Computed values

compound  system  method  remark  shortest Ti–Ru interatomic distance [angstrom]  shortest Ti–Al interatomic distance [angstrom]  change in grain boundary normal expansion with respect to the clean boundary [angstrom]
Ti_Al at the Σ5(210)[001] STGB in RuAl (CsCl structure)  GB solute coverage = 0.84 atoms nm⁻²  r²SCAN  the solute's site lies off the boundary plane  2.57  2.84  0.02